Simulation summary

## Cl-exchanged Ge(110):H (one H per top Ge atom) with 0.7 H per nm² converted to Cl, 1.36 nm² cell
HSE06//r2SCAN+rVV10 results
remark: r2SCAN+rVV10 missed its lab check on level shifts
shift of the vacuum level from the unmodified surface, relative to the potential deep in the slab: 0.25 eV

## GaN(10-10) with OH singly capping each uppermost Ga and H singly capping each uppermost N, 1.0 OH per nm² of which are substituted by Br, 0.99 nm² cell
r2SCAN+rVV10 results
shift of the vacuum level from the unmodified surface, relative to the potential deep in the slab: 0.27 eV

## HBr-modified α-Al2O3(1-102) (6.6 molecules/nm² adsorbed on the bare surface), 1.22 nm² cell
r2SCAN+rVV10 results
remark: a rebuilt layer, which a real surface needn't reach
shift of the vacuum level from the unmodified surface, relative to the potential deep in the slab: 1.88 eV

## initially bare 4H-SiC(11-20), after adsorbing 14.9 HCl per nm², 1.07 nm² cell
rev-vdW-DF2//r2SCAN+rVV10 results
remark: a rebuilt layer, which a real surface needn't reach; r2SCAN+rVV10 missed its lab check on level shifts
shift of the vacuum level from the unmodified surface, relative to the potential deep in the slab: 0.79 eV